DFT results

BaCaAg<sub>2</sub>Sn<sub>2</sub> (Imm2) | MACE-MPA-0 (machine-learned potential) | VRH shear modulus G 20.17 GPa | modulus of elasticity (Hill average) 51.04 GPa | VRH Poisson's ratio 0.265 | aggregate compressional wave velocity V<sub>P</sub> 3.193 km s⁻¹ | aggregate shear-wave velocity V<sub>S</sub> 1.805 km s⁻¹ | Debye temperature from elastic constants 196.4 K
Ta<sub>2</sub>CdCl<sub>6</sub> (C2/m) | r²SCAN+D3(BJ) | VRH shear modulus G 11.58 GPa | modulus of elasticity (Hill average) 30.03 GPa | VRH Poisson's ratio 0.296
LaLu<sub>3</sub>S<sub>8</sub> (P1) | MACE-MPA-0 (machine-learned potential) | VRH shear modulus G 25.26 GPa | modulus of elasticity (Hill average) 67.87 GPa | VRH Poisson's ratio 0.344 | aggregate compressional wave velocity V<sub>P</sub> 4.373 km s⁻¹ | aggregate shear-wave velocity V<sub>S</sub> 2.135 km s⁻¹ | Debye temperature from elastic constants 251.1 K
GaAl<sub>5</sub>Sb<sub>5</sub>As (Cm) | PET-OMAD-S (machine-learned potential) | VRH shear modulus G 29.27 GPa | modulus of elasticity (Hill average) 74.17 GPa | VRH Poisson's ratio 0.267 | H<sub>V</sub> (empirical estimate) 4.420 GPa | aggregate compressional wave velocity V<sub>P</sub> 4.573 km s⁻¹ | aggregate shear-wave velocity V<sub>S</sub> 2.579 km s⁻¹
BaSrZrPdO<sub>6</sub> (F-43m) | MACE-MPA-0+D3(BJ) (machine-learned potential) | VRH shear modulus G 71.95 GPa | modulus of elasticity (Hill average) 185.0 GPa | ω<sub>max</sub>(Γ) of the simulation cell 703.2 cm-1 | VRH Poisson's ratio 0.285 | aggregate compressional wave velocity V<sub>P</sub> 6.170 km s⁻¹ | aggregate shear-wave velocity V<sub>S</sub> 3.381 km s⁻¹
Ga3In2As4Sb (Imm2) | PET-OMat-S (machine-learned potential) | VRH shear modulus G 28.58 GPa | modulus of elasticity (Hill average) 72.13 GPa | VRH Poisson's ratio 0.262 | H<sub>V</sub> (empirical estimate) 4.316 GPa | aggregate compressional wave velocity V<sub>P</sub> 4.117 km s⁻¹ | aggregate shear-wave velocity V<sub>S</sub> 2.338 km s⁻¹
Rb5LiO6 (Imm2) | MACE-MPA-0 (machine-learned potential) | VRH shear modulus G 5.76 GPa | modulus of elasticity (Hill average) 15.90 GPa | ω<sub>max</sub>(Γ) of the simulation cell 785.0 cm-1 | VRH Poisson's ratio 0.380 | aggregate compressional wave velocity V<sub>P</sub> 2.967 km s⁻¹ | aggregate shear-wave velocity V<sub>S</sub> 1.304 km s⁻¹
HgF2 (Fm-3m) | PBEsol | VRH shear modulus G 13.85 GPa | modulus of elasticity (Hill average) 39.74 GPa | C<sub>11</sub> 151.7 GPa | C<sub>12</sub> 76.63 GPa | C<sub>44</sub> 6.02 GPa
Ta<sub>3</sub>NbHf<sub>2</sub>C<sub>6</sub> (P3m1) | PET-OMAD-S (machine-learned potential) | VRH shear modulus G 165.6 GPa | modulus of elasticity (Hill average) 413.9 GPa | C<sub>11</sub> 485.5 GPa | C<sub>12</sub> 151.4 GPa | C<sub>13</sub> 191.7 GPa | C<sub>33</sub> 441.1 GPa
ordered Ga<sub>0.4</sub>In<sub>0.6</sub>N (R3m) | MACE-MPA-0 (machine-learned potential) | VRH shear modulus G 54.49 GPa | modulus of elasticity (Hill average) 142.0 GPa | C<sub>11</sub> 203.1 GPa | C<sub>12</sub> 78.20 GPa | C<sub>13</sub> 69.79 GPa | C<sub>33</sub> 243.7 GPa
FrCs<sub>3</sub>I<sub>4</sub> (Cmmm) | N12 | VRH shear modulus G 3.93 GPa | modulus of elasticity (Hill average) 10.05 GPa | VRH Poisson's ratio 0.279 | aggregate compressional wave velocity V<sub>P</sub> 1.819 km s⁻¹ | aggregate shear-wave velocity V<sub>S</sub> 1.007 km s⁻¹
CdAl<sub>4</sub>As<sub>4</sub>S (R3m) | PET-MAD-S 1.6 (machine-learned potential) | VRH shear modulus G 35.20 GPa | modulus of elasticity (Hill average) 89.71 GPa | C<sub>11</sub> 118.9 GPa | C<sub>12</sub> 41.32 GPa | C<sub>13</sub> 35.21 GPa | C<sub>33</sub> 134.9 GPa
LiBrF<sub>4</sub> (I-4) | PET-MAD-S 1.6 (machine-learned potential) (remark: doubtful: it relaxed to a cell whose proportions differ from the given one's by over 8%) | VRH shear modulus G 7.67 GPa | modulus of elasticity (Hill average) 20.33 GPa | C<sub>11</sub> 45.90 GPa | C<sub>12</sub> 3.31 GPa | C<sub>13</sub> 13.21 GPa | C<sub>33</sub> 25.88 GPa
Cd6SeTe5 (R3) | MACE-MPA-0+D3(BJ) (machine-learned potential) | VRH shear modulus G 11.06 GPa | modulus of elasticity (Hill average) 30.31 GPa | C<sub>11</sub> 54.86 GPa | C<sub>12</sub> 35.02 GPa | C<sub>13</sub> 26.10 GPa | C<sub>33</sub> 67.10 GPa
Cu2CdSiSe2Te2 (C2) | MACE-MPA-0 (machine-learned potential) | VRH shear modulus G 19.31 GPa | modulus of elasticity (Hill average) 51.24 GPa | ω<sub>max</sub>(Γ) of the simulation cell 343.5 cm-1 | VRH Poisson's ratio 0.327 | aggregate compressional wave velocity V<sub>P</sub> 3.718 km s⁻¹ | aggregate shear-wave velocity V<sub>S</sub> 1.887 km s⁻¹
Cs<sub>2</sub>ZnCl<sub>4</sub> (I4/mmm) | BEEF-vdW | VRH shear modulus G 6.27 GPa | modulus of elasticity (Hill average) 16.43 GPa | C<sub>11</sub> 21.96 GPa | C<sub>12</sub> 7.20 GPa | C<sub>13</sub> 10.82 GPa
Al<sub>3</sub>AsSb<sub>2</sub> (P3m1) | PET-OMat-S (machine-learned potential) | VRH shear modulus G 30.58 GPa | modulus of elasticity (Hill average) 76.88 GPa | C<sub>11</sub> 97.66 GPa | C<sub>12</sub> 32.46 GPa | C<sub>13</sub> 26.18 GPa | C<sub>33</sub> 109.9 GPa
Ti<sub>2</sub>N<sub>2</sub>O (Cmc2<sub>1</sub>) | HSE06 | VRH shear modulus G 32.85 GPa | modulus of elasticity (Hill average) 89.75 GPa | ω<sub>max</sub>(Γ) of the simulation cell 900.3 cm-1 | VRH Poisson's ratio 0.366 | aggregate compressional wave velocity V<sub>P</sub> 7.370 km s⁻¹ | aggregate shear-wave velocity V<sub>S</sub> 3.386 km s⁻¹
half-Heusler TiRhSb | PBEsol | VRH shear modulus G 60.69 GPa | modulus of elasticity (Hill average) 161.3 GPa | C<sub>11</sub> 230.0 GPa | C<sub>12</sub> 121.1 GPa | C<sub>44</sub> 65.25 GPa | VRH Poisson's ratio 0.329
ScHfIr<sub>2</sub> (I4/mmm) | PET-OMat-S (machine-learned potential) | VRH shear modulus G 73.20 GPa | modulus of elasticity (Hill average) 194.0 GPa | C<sub>11</sub> 271.7 GPa | C<sub>12</sub> 136.3 GPa | C<sub>13</sub> 142.1 GPa | C<sub>33</sub> 277.8 GPa
BaAuPb<sub>3</sub> (I4mm) | PET-OMat-S (machine-learned potential) (remark: doubtful: it relaxed to a cell whose proportions differ from the given one's by over 8%) | VRH shear modulus G 6.27 GPa | modulus of elasticity (Hill average) 17.81 GPa | C<sub>11</sub> 43.61 GPa | C<sub>12</sub> 35.88 GPa | C<sub>13</sub> 32.42 GPa | C<sub>33</sub> 47.34 GPa
Ca2Rh3Mg (R-3m) | PET-OMat-S (machine-learned potential) | VRH shear modulus G 32.16 GPa | modulus of elasticity (Hill average) 86.03 GPa | C<sub>11</sub> 149.1 GPa | C<sub>12</sub> 81.90 GPa | C<sub>13</sub> 49.79 GPa | C<sub>33</sub> 139.5 GPa
Li<sub>2</sub>CuRh<sub>3</sub>S<sub>6</sub> (R-3) | PBEsol | VRH shear modulus G 33.63 GPa | modulus of elasticity (Hill average) 90.27 GPa | ω<sub>max</sub>(Γ) of the simulation cell 388.5 cm-1 | VRH Poisson's ratio 0.342 | aggregate compressional wave velocity V<sub>P</sub> 5.112 km s⁻¹ | aggregate shear-wave velocity V<sub>S</sub> 2.504 km s⁻¹
Ni2AuGa (Cmmm) | PET-OMat-S (machine-learned potential) | VRH shear modulus G 45.66 GPa | modulus of elasticity (Hill average) 125.0 GPa | VRH Poisson's ratio 0.369 | aggregate compressional wave velocity V<sub>P</sub> 4.303 km s⁻¹ | aggregate shear-wave velocity V<sub>S</sub> 1.961 km s⁻¹ | Debye temperature from elastic constants 276.9 K